bare TiN(100), surface Ti atom (bonded to 5 N, and to Si of the adsorbate; 0.1 Å below the adsorbate-free surface's top heavy atom) beside reacted SiMeCl3 (split into CH3Cl2Si (on Ti) and Cl (on Ti)), coverage 0.86 per nm² by r²SCAN ΔSCF on r²SCAN+rVV10 geometries (remark: its lab check passed, but had no case like this; its calibration, in a metal, may not carry over; other products may be lower) → Ti 2p3/2 binding energy (referenced to the Fermi level, calibrated to one measured line) 454.78 eV
hydroxyl-covered anatase TiO2(001) with a terminal OH density of 4.7 × 10¹⁴ cm⁻², Ti atom (in Br3Ti; bonded to 3 Br, and to 2 O of the surface) of the adsorbed product of the step O-H* + TiBr4 → O-TiBr3* + HBr, adsorbate coverage of 0.78 per nm² by HSE06 ΔSCF on r²SCAN+rVV10 geometries (remark: its lab check passed, but had no case like this; the real surface's full reconstruction is left out; its calibration, in a metal, may not carry over; the product may have lower forms; less sure for a transition metal in a compound) → BE(Ti 2p3/2) relative to E_vac of the surface prior to adsorption (single-line experimental calibration) 463.10 eV